Simulation summary

formula  space group  case  theory  remark  result
Ta2NbMoB4  Amm2  neutral missing B atom (site 2 of 3), 24 atoms per supercell  HSE06  -  average DOS within approximately ±0.4 eV of the Fermi level 0.186 states/eV per atom
W3MoCu2Al10  P4/mmm  Pb incorporated on the Al sublattice (next to 6 Al, 2 Cu, 1 Mo and 3 W), 1 of 20 replaced  SOGGA  -  average DOS within approximately ±0.4 eV of the Fermi level 0.244 states/eV per atom
InBi4Se7  P-3m1  neutral missing Se atom (site 3 of 4), 36 atoms per supercell  r2SCAN+D3(BJ)  -  average DOS within approximately ±0.4 eV of the Fermi level 0.282 states/eV per atom
TaWCr4  F-43m  neutral Ta vacancy, 24-atom cell  PBEsol  -  average DOS within approximately ±0.4 eV of the Fermi level 0.956 states/eV per atom
A15 Nb3Si  -  -  rVV10  -  average DOS within approximately ±0.4 eV of the Fermi level 1.085 states/eV per atom
Pd2Ge  P31m  Ti incorporated on the Pd sublattice (11-fold site), 1 of 18 replaced  PBEsol  -  average DOS within approximately ±0.4 eV of the Fermi level 0.350 states/eV per atom
Ag3Sn  I4/mmm  -  HSE06  -  average DOS within approximately ±0.4 eV of the Fermi level 0.240 states/eV per atom
Mn2ZnO6  P-31m  neutral missing O atom, 27 atoms per supercell  PBEsol  -  average DOS within approximately ±0.4 eV of the Fermi level 0.391 states/eV per atom; spin polarization near E_F 98.87 %; net magnetic moment of the simulation cell (spin only) 14 Bohr magnetons; largest local spin magnetic moment μ_spin 2.183 Bohr magnetons
L12 Ag3In  -  Bi incorporated on the Ag sublattice, 1 of 24 replaced  HSE06  doubtful  average DOS within approximately ±0.4 eV of the Fermi level 0.262 states/eV per atom
Fe3Co5Pd2  P3m1  Al incorporated on the Fe sublattice (site 3 of 3), 16.7% Al doping  LDA  -  average DOS within approximately ±0.4 eV of the Fermi level 1.351 states/eV per atom; spin polarization near E_F -39.05 %; net magnetic moment of the simulation cell (spin only) 29.66 Bohr magnetons; largest local spin magnetic moment μ_spin 2.635 Bohr magnetons
Ba4GeP  P4/mmm  neutral missing P atom, 24 atoms per supercell  PBEsol  doubtful: the average over energy may be far from the value at the Fermi level itself, and can even change the other way  average DOS within approximately ±0.4 eV of the Fermi level 0.756 states/eV per atom
CrNi5  P-62m  -  PBEsol  -  average DOS within approximately ±0.4 eV of the Fermi level 1.505 states/eV per atom; spin polarization near E_F 1.92 %; largest local spin magnetic moment μ_spin 0.301 Bohr magnetons